DFT results

An O atom (neighbours Zn at 1.98 Å (which has 4 O), Zn at 1.98 Å (4 O), In at 2.05 Å (4 O); 2.66 Å from the defect) at interstitial H (charge -1; as H on metal; nearest metals Ga at 1.6 Å, In at 2.3 Å, Zn at 2.7 Å, Ga at 3.0 Å and Ga at 3.0 Å) in amorphous InGaZnO4 of low density (4.75 g/cm³) was studied in r2SCAN (remark: such values missed their lab check; a learned potential made the glass; usually not the lowest form at this charge; includes a lasting rearrangement of the glass), where its ¹⁷O NMR quadrupolar coupling parameter C_Q equals 4.06 MHz and its electric field gradient asymmetry parameter equals 0.55.